Calculated properties

ωB97M-V//PBE0-D3(BJ) predicts that the gas-phase reaction SiH2(NMe2)2 + NH3 → SiH(NH2)(NMe2)2 + H2 (remark: not checked against measurements; the barrier from the reactants' complex may be much higher) has an enthalpy of activation, ΔH‡, at T = 298 K for a single step, with separated reactants as the zero of enthalpy of 142.6 kJ/mol, a one-step free-energy barrier at T = 298 K and p = 1 bar, measured from the isolated reactants of 192 kJ/mol, a one-step free-energy barrier at T = 500 K and p = 1 bar, measured from the isolated reactants of 225 kJ/mol and a one-step free-energy barrier at T = 700 K and p = 1 bar, measured from the isolated reactants of 259 kJ/mol. PBE0-D3(BJ)//ωB97X-D3(BJ) gives the gas-phase reaction MoCl5 + C6H5OH → Mo(OC6H5)Cl4 + HCl (second reactant: a molecular model of a phenolic hydroxyl; surface modeled: an oxidised carbon mask, or a resist) (remark: not checked against measurements) a ΔH‡(298 K) relative to separated reactants on the doublet surface of 4.2 kJ/mol. CCSD(T)//PBE0-D3(BJ) predicts that the gas-phase reaction AlMe2Cl + H2O → AlMeCl(OH) + CH4 (remark: not checked against measurements; the reactants first form a complex; the barrier from the reactants' complex may be much higher) has an enthalpy of activation, ΔH‡, at T = 298 K for a single step, with separated reactants as the zero of enthalpy of -8.9 kJ/mol. CCSD(T)//PBE0-D3(BJ) predicts that the gas-phase reaction TiCl3(OtBu) → TiCl3(OH) + Me2C=CH2 (remark: not checked against measurements) has a ΔH‡ (298 K), one step of 170.3 kJ/mol. ωB97M-V//PBE0-D3(BJ) predicts that the gas-phase reaction Ge(NEt2)4 → GeH(NEt2)3 + EtN=CHMe (remark: not checked against measurements) has a ΔH‡ (298 K), one step of 292.8 kJ/mol, a one-step free-energy barrier, ΔG‡, at T = 298 K and p = 1 bar of 294 kJ/mol, a one-step free-energy barrier, ΔG‡, at T = 500 K and p = 1 bar of 295 kJ/mol and a one-step free-energy barrier, ΔG‡, at T = 700 K and p = 1 bar of 295 kJ/mol. ωB97M-V//ωB97X-D3(BJ) gives the gas-phase oxidative-addition pathway from Mo(CO)5 + CH3OH to MoH(CH3O)(CO)5 (remark: this method missed its lab check on activation energies) a Δ‡H at 298 K (singlet PES, referenced to separated reactants) of 93.3 kJ/mol. PW6B95-D3(BJ)//ωB97X-D3(BJ) gives the gas-phase silylation Ru(C2H5)Cp(CO)2 + SiH4 → Ru(C2H5)(SiH3)(CO)2 + CpH (remark: not checked against measurements) a Δ‡H at 298 K (singlet PES, referenced to separated reactants) of 178.6 kJ/mol. ωB97M-V//ωB97X-D3(BJ) predicts that the gas-phase addition OsO4 + SiH4 → OsH(O)3(SiH3O) (remark: not checked against measurements) has a Δ‡H at 298 K (singlet PES, referenced to separated reactants) of 137.3 kJ/mol.